Simulation summary

formula, symmetry, system, theory, remark, result, expt.
Ge₃C, #187, -, r²SCAN, doubtful, density of states within about 0.2 eV of the Fermi level 0.104 states/eV per atom, -
TaCuCo₂, #123, -, PBE, -, density of states within about 0.2 eV of the Fermi level 0.166 states/eV per atom; mean Fermi velocity 4.191 10⁵ m/s, -
NbMoNi₆, #187, at 2.5 GPa, PBE, -, density of states within about 0.2 eV of the Fermi level 0.692 states/eV per atom, -
Lu₆ZnInC₂, #123, -, SCAN, -, density of states within about 0.2 eV of the Fermi level 0.631 states/eV per atom, -
AlB2-type CaSi₂, #191, -, revPBE, -, density of states within about 0.2 eV of the Fermi level 0.539 states/eV per atom; mean Fermi velocity 6.781 10⁵ m/s; energy relative to the R-3m structure 87.95 meV/atom, -
NbAsBr, #156, -, LDA (VWN), -, density of states within about 0.2 eV of the Fermi level 0.716 states/eV per atom; mean Fermi velocity 3.625 10⁵ m/s, -
AgWO₃, #221, -, r²SCAN, -, density of states within about 0.2 eV of the Fermi level 0.215 states/eV per atom, -
AuCuSn₂, #58, uniaxially strained by +2% along [010], PBE, -, "density of states within about 0.2 eV of the Fermi level 0.340 states/eV per atom; energy relative to the unstrained cell 0.959 meV/atom; uniaxial stress, positive in tension 0.778 GPa", -
MnZn3, P63/mmc, -, PBEsol, -, density of states within about 0.2 eV of the Fermi level 0.424 states/eV per atom; spin polarisation near the Fermi level -19.00 %; largest spin moment on one atom 2.999 μB, "MnZn3 (α): ordered moment 2.5 μB (for Mn, neutron diffraction)"
cubic EuTiO₃, -, at 12 GPa, PBEsol, doubtful, density of states within about 0.2 eV of the Fermi level 0.691 states/eV per atom; spin polarisation near the Fermi level 74.03 %, -
TiNb, Pmm2, -, PBE, -, density of states within about 0.2 eV of the Fermi level 1.372 states/eV per atom, -
NbSn₂S₆, #164, at 6 GPa, rVV10, -, density of states within about 0.2 eV of the Fermi level 0.262 states/eV per atom, -
L12 ScGa₃, -, in the ScAl₃ lattice, vdW-DF-C09, -, density of states within about 0.2 eV of the Fermi level 0.455 states/eV per atom; mean Fermi velocity 6.037 10⁵ m/s, -
rutile CrO₂, #136, uniaxially strained by +1% along [001], LDA, -, density of states within about 0.2 eV of the Fermi level 0.245 states/eV per atom; spin polarisation near the Fermi level 99.53 %; largest spin moment on one atom 1.958 μB, -
ordered Ta₁.₅Nb₁.₅Sn, #25, uniaxially strained by -2% along [100], PBEsol, -, "density of states within about 0.2 eV of the Fermi level 1.064 states/eV per atom; energy relative to the unstrained cell 6.163 meV/atom; uniaxial stress, positive in tension -5.791 GPa", -
ordered Sn₀.₂Si₀.₈, #166, in the GeSi₄ lattice, PBE, -, density of states within about 0.2 eV of the Fermi level 0.189 states/eV per atom, -